{"compound": "polar orthorhombic (Pca21) HfO2", "system": "(111) film at +3% biaxial strain", "method": "r2SCAN", "remark": "not checked against measurements", "unit-cell dimension a [Å]": 5.326, "b lattice parameter [Å]": 5.095, "c [Å]": 5.105}
{"compound": "rock-salt phase of Al0.75Sc0.25N containing 18.8 at.% Be (cation basis) with a compensating N-site vacancy fraction of 6.25%", "system": "fully relaxed, single Al27Sc12Be9N45 SQS", "method": "PBEsol", "remark": "not checked against measurements", "unit-cell dimension a [Å]": 4.168}
{"compound": "wurtzite ZnO with Li on 8.33% of the cation sites and In on 8.33% of the cation sites", "system": "stress-free, one quasi-random Zn40Li4In4O48 cell", "method": "r2SCAN", "remark": "not checked against measurements", "unit-cell dimension a [Å]": 3.267, "c [Å]": 5.190}
{"compound": "ferroelectric orthorhombic (Pca2_1) ZrO2 with 1.56% uncompensated oxygen vacancies (per O site)", "system": "film orientation: (111), biaxial strain: -2%, cell: Zr32O63", "method": "PBEsol", "remark": "not checked against measurements", "unit-cell dimension a [Å]": 5.206, "b lattice parameter [Å]": 5.016, "c [Å]": 5.030}